S8 Sn3 Zr1, sheet, strained -2.4% along both in-plane axes | PBE | electron affinity: 5.93 eV
NbW3C2N2 in Pmm2 | PET-OMat-S (machine-learned potential) | energy of formation: -0.41 eV per atom